First-principles data

r²SCAN+U run on WCoO₃F₂ [No. 63] finished: average net Bader charge per Co atom = 1.56 e, average net Bader charge per W atom = 3.23 e, average net Bader charge per O atom = -1.08 e, average net Bader charge per F atom = -0.77 e
r²SCAN+rVV10 run on Ba₇SbS₅ [No. 63] finished: average net Bader charge per Ba atom = 1.35 e, average net Bader charge per Sb atom = -1.90 e, average net Bader charge per S atom = -1.48 e
DFT (r2SCAN) run on MgAg3Au2 [Cmmm] finished: average net Bader charge per Mg atom = 1.61 e, average net Bader charge per Ag atom = -0.11 e, average net Bader charge per Au atom = -0.63 e
DFT (r2SCAN) run on GaPtScSi [No. 12] finished: average net Bader charge per Sc atom = 1.58 e, average net Bader charge per Pt atom = -1.79 e, average net Bader charge per Ga atom = 0.04 e, average net Bader charge per Si atom = 0.16 e
DFT (r2SCAN) run on KAg2IrF8 [P2/m] finished: average net Bader charge per K atom = 0.90 e, average net Bader charge per Ag atom = 1.02 e, average net Bader charge per Ir atom = 2.20 e, average net Bader charge per F atom = -0.64 e
DFT (r2SCAN) run on Fe₃Sr₂O₃Se₂ [No. 55] finished: average net Bader charge per Sr atom = 1.54 e, average net Bader charge per Fe atom = 1.19 e, average net Bader charge per O atom = -1.39 e, average net Bader charge per Se atom = -1.24 e
r²SCAN+rVV10 run on C₈H₉BO₅ [No. 2] finished: average net Bader charge per C atom = 0.24 e, average net Bader charge per H atom = 0.26 e, average net Bader charge per B atom = 2.30 e, average net Bader charge per O atom = -1.31 e
r²SCAN+U run on K2AcPu3O12 [C2/m] finished: average net Bader charge per K atom = 0.91 e, average net Bader charge per Ac atom = 2.36 e, average net Bader charge per Pu atom = 2.72 e, average net Bader charge per O atom = -1.03 e
DFT (r2SCAN) run on Ga₈AuY₂ [No. 123] finished: average net Bader charge per Y atom = 1.50 e, average net Bader charge per Au atom = -1.17 e, average net Bader charge per Ga atom = -0.23 e
r²SCAN+U run on Cu2Co(AsO4)2 [P-1] finished: average net Bader charge per Cu atom = 1.31 e, average net Bader charge per Co atom = 1.45 e, average net Bader charge per As atom = 2.81 e, average net Bader charge per O atom = -1.21 e
r²SCAN+rVV10 run on MnCs₆Te₄ [No. 186] finished: average net Bader charge per Cs atom = 0.74 e, average net Bader charge per Mn atom = 0.93 e, average net Bader charge per Te atom = -1.34 e
r²SCAN+rVV10 run on C₁₆H₁₁MnN₄O₃ [No. 2] finished: average net Bader charge per Mn atom = 1.03 e, average net Bader charge per C atom = 0.24 e, average net Bader charge per O atom = -1.21 e, average net Bader charge per N atom = -0.73 e, average net Bader charge per H atom = 0.16 e
DFT (r2SCAN) run on Ga₃Cu₂Mg [No. 71] finished: average net Bader charge per Mg atom = 1.60 e, average net Bader charge per Cu atom = -0.70 e, average net Bader charge per Ga atom = -0.07 e
DFT (r2SCAN) run on Ga₅Au₂Mg₅ [No. 12] finished: average net Bader charge per Mg atom = 1.56 e, average net Bader charge per Au atom = -1.82 e, average net Bader charge per Ga atom = -0.83 e
DFT (r2SCAN) run on BaCu2GaAl2 [Cmcm] finished: average net Bader charge per Ba atom = 1.08 e, average net Bader charge per Cu atom = -1.09 e, average net Bader charge per Ga atom = -0.58 e, average net Bader charge per Al atom = 0.84 e
r²SCAN+rVV10 run on ordered Sn₃PTe₀.₅Se₁.₅ [No. 12] finished: average net Bader charge per Sn atom = 0.86 e, average net Bader charge per P atom = -0.99 e, average net Bader charge per Te atom = -0.63 e, average net Bader charge per Se atom = -0.85 e
DFT (r2SCAN) run on GaAgSc₃ [No. 63] finished: average net Bader charge per Sc atom = 1.21 e, average net Bader charge per Ag atom = -1.60 e, average net Bader charge per Ga atom = -1.75 e
DFT (r2SCAN) run on IrTi₃O [No. 63] finished: average net Bader charge per Ti atom = 1.31 e, average net Bader charge per Ir atom = -2.43 e, average net Bader charge per O atom = -1.50 e
r²SCAN+rVV10 run on C₆H₄N₂S₂ [No. 19] finished: average net Bader charge per C atom = 0.24 e, average net Bader charge per H atom = 0.13 e, average net Bader charge per N atom = -1.27 e, average net Bader charge per S atom = 0.29 e
r²SCAN+rVV10 run on C₂H₁₂FFeN₆O₈S₂ [No. 15] finished: average net Bader charge per Fe atom = 2.01 e, average net Bader charge per C atom = 1.86 e, average net Bader charge per O atom = -1.40 e, average net Bader charge per N atom = -1.32 e, average net Bader charge per H atom = 0.50 e, average net Bader charge per S atom = 4.08 e
r²SCAN+rVV10 run on C₁₄H₈Cu₂N₁₄ [No. 14] finished: average net Bader charge per Cu atom = 1.26 e, average net Bader charge per C atom = 1.20 e, average net Bader charge per N atom = -1.42 e, average net Bader charge per H atom = 0.08 e
DFT (r2SCAN) run on GaNi₆Ti [No. 123] finished: average net Bader charge per Ti atom = 1.46 e, average net Bader charge per Ni atom = -0.32 e, average net Bader charge per Ga atom = 0.45 e
DFT (r2SCAN) run on Au₂CuMg₈ [No. 71] finished: average net Bader charge per Mg atom = 1.42 e, average net Bader charge per Cu atom = -3.50 e, average net Bader charge per Au atom = -3.93 e
DFT (r2SCAN) run on ordered YIn₀.₂₅Ga₀.₇₅ [No. 25] finished: average net Bader charge per Y atom = 1.57 e, average net Bader charge per In atom = -1.55 e, average net Bader charge per Ga atom = -1.57 e